First-principles data

GGA-PBEsol run on AuHgPbAs2 (gold mercury lead arsenide) (space group Cm) finished: volume per atom = 23.6 A^3/atom
GGA-PBE run on Ta2AsP (space group Imm2) finished: a-axis lattice constant = 3.380 angstrom, lattice parameter b = 3.420 angstrom, length of lattice vector c = 11.60 angstrom, density = 11.59 g/cm³, mean nearest-neighbor separation = 2.560 angstrom, distance from phosphorus to the closest atom in its first coordination shell = 2.530 angstrom